Simulation summary

PBEsol predicts that tetragonal ordered Mg<sub>0.5</sub>Zn<sub>0.5</sub>Hf (P4mm) has a B<sub>0</sub> of 84 GPa. HSE06 predicts that SrLa (P-3m1) has a B<sub>0</sub> of 18 GPa. r2SCAN predicts that tetragonal InLa<sub>2</sub>CaS (P4/mmm) has a B<sub>0</sub> of 49 GPa. HSE06 predicts that Ca2RuGaN (P4/mmm) has a B<sub>0</sub> of 85 GPa.